Simulation summary

r2SCAN+rVV10 predicts that the band of the symmetric Mo-O stretch of O bonded to Mo and two Ti (mixed with the Mo-O stretch of O bonded to Mo and Ti; one mode per cell) at the reacting site after the step MoO2Cl2 → MoO2Cl* + Cl* on bare (110) surface of rutile TiO₂ (slab model with a cell area of 1.1 nm²) (remark: the product may have lower forms; less sure, as it couples to atoms that were held) has a contribution of the assigned motion to the band of 46 %.

r2SCAN+rVV10 gives the band of the bend of CH bonded to two C and Ru (mixed with the skeletal bend at CH bonded to two C and Ru; the 4th highest in wavenumber of 5 such; 11 modes per cell) at the reacting site after the step RuCp2 → C10H9Ru* + H* (RuCp2 dissociates at a C-H bond of a ring) on Ru(0001), with a quarter layer of O in hcp hollows (2×2) (slab model with a cell area of 1.0 nm²) (remark: the product may have lower forms) a contribution of the assigned motion to the band of 78 %.

r2SCAN+rVV10 predicts that the band of the antisymmetric deformation of CH3 bonded to two Si (mixed with the antisymmetric deformation of CH3 bonded to N; the higher in wavenumber of 2 such; one mode per cell) at the reacting site after the step SiMe3(NMe2) → SiMe3* + NMe2* on Si₃N₄(0001) (β phase, clean surface) (slab model with a cell area of 1.5 nm²) (remark: the product may have lower forms) has a contribution of the assigned motion to the band of 63 %.

r2SCAN+rVV10 gives the band of the wag of CH2 bonded to C and N (mixed with the umbrella of CH3 bonded to C; 5 modes per cell) at the reacting site after the step Si-H* + Hf(NEt2)4 → Si-Hf(NEt2)3* + HNEt2 on (2×1)-reconstructed Si(100) surface with each dimer atom capped by a single H (slab model with a cell area of 1.2 nm²) (remark: the product may have lower forms) a contribution of the assigned motion to the band of 54 %.

r2SCAN+rVV10 predicts that the band of the bend of OH bonded to Hf and Si (one mode per cell) at the reacting site after the step O-Hf(NEtMe)(OH)2* + H2O → O-Hf(OH)3* + HNEtMe (earlier: Hf(NEtMe)4 binds at O-H and loses NEtMe as HNEtMe, then H2O replaces the grafted group's NEtMe with OH, releasing HNEtMe (twice)) on (101)-oriented alpha-cristobalite SiO₂ with 4.9 Q3 Si-OH surface sites per nm² (slab model with a cell area of 1.6 nm²) (remark: the product may have lower forms) has a contribution of the assigned motion to the band of 77 %.

r2SCAN+rVV10 gives the band of the Mo-Cl stretch of Cl bonded to Mo (mixed with the In-O stretch of OH bonded to Ga and In; one mode per cell) at the reacting site before the step O-H* + O-MoO2Cl* → (O)2MoO2* + HCl (earlier: MoO2Cl2 binds at O-H and loses Cl as HCl) on amorphous InGaZnO4 with 6.9 OH per nm² (1.2 nm² cell) (remark: one small patch, and a learned potential made the glass; less sure, as it couples to atoms that were held) a contribution of the assigned motion to the band of 39 %.

r2SCAN+rVV10 gives the band of the skeletal bend at CH bonded to two C (mixed with the skeletal bend at C bonded to two C and Si; the 4th highest in wavenumber of 4 such; one mode per cell) at the reacting site after the step O-H* + SiPh(OMe)3 → O-SiPh(OMe)2* + MeOH on hydroxylated α-Al2O3(0001), with 15.3 bridging OH per nm² (1.4 nm² cell) (remark: the product may have lower forms) a contribution of the assigned motion to the band of 75 %.

r2SCAN+rVV10 gives the band of the antisymmetric deformation of CH3 bonded to N (mixed with the umbrella of CH3 bonded to N; the lower in wavenumber of 2 such; 2 modes per cell) at the reacting site after the step SiMe3(NMe2) → SiMe3* + NMe2* on bare GaN(10-10) (1.0 nm² cell) (remark: the product may have lower forms) a contribution of the assigned motion to the band of 62 %.